According to hybrid DFT (HSE06), AsSc2Te in R-3m (+3% uniaxial deformation along [11-20]) has a computed bandgap of 0.00 eV.

According to MGGAC, Co6NiPt in Pmm2 has a DOS within ~0.2 eV of E_F of 0.720 states/eV per atom, a spin polarization ratio near the Fermi energy of -62.31 % and a largest on-site spin moment of 1.964 μ_B.

At the hybrid DFT (HSE06) level, Mg3Hg2S4Te in Imm2 shows a computed minimum direct band gap of 1.338 eV.

According to DFT (r2SCAN), Rb2LiAsF6 in Fm-3m (-3.6% uniaxial strain along [001]) has a direction-averaged hole mass m_h (harmonic mean) of 2.322 m_e, an E(ε) − E(0) of 2.557 meV per atom and a stress along the uniaxial loading direction (positive for tension) of -1.657 GPa.

According to PET-MAD-S 1.6 (machine-learned potential), Ag4AlSb2Sn in P-4m2 has an elastic stiffness coefficient c11 of 72.46 GPa, an elastic stiffness coefficient c12 of 58.68 GPa, an elastic stiffness coefficient c13 of 47.92 GPa, an elastic stiffness coefficient c33 of 55.44 GPa and an elastic stiffness coefficient c44 of -21.27 GPa.

According to DFT (LDA), BaO3Sb in C2/m has an atomic volume of 15.0 Å³ per atom.

At the PET-OMat-S (machine-learned potential) level, PbSe3Sn2 in P-3m1 shows an E_form of -0.48 eV/atom.

According to hybrid DFT (HSE06), S7SeVZr3 in P3m1 has a net magnetization of 0.08 Bohr magnetons per atom.

At the DFT-PBEsol level, ordered YSc0.5Al0.5N2 in Pmm2 (remark: doubtful: the gap is so narrow that the bands may be inverted) shows an effective mass of electrons of 0.25 m_e.

At the PBEsol+U level, AsBiRh2S2 in P21 shows an effective mass of electrons of 0.62 m_e.

At the DFT-PBEsol level, AuIn3Sb2Te2 in P-4m2 shows an E_form of -0.12 eV/atom.

According to SCAN, F6K2Sn in Fm-3m (remark: doubtful: it includes the strain energy of another functional's geometry) has an E_form of -2.94 eV/atom.

According to r²SCAN+rVV10, ordered Sr0.25Ca0.75Ni in P3m1 has a net magnetization of 0.06 Bohr magnetons per atom.

At the DFT (LDA) level, BaHfO8Sb2 in P-3m1 shows an effective mass of electrons of 0.42 m_e.

At the hybrid DFT (HSE06) level, As2Ge2Te5 in P-3m1 shows a computed bandgap of 0.54 eV.

According to r²SCAN+rVV10, Zr2TiCo3Cu6 in Cmmm has a DOS within ~0.4 eV of E_F of 0.374 states/eV per atom.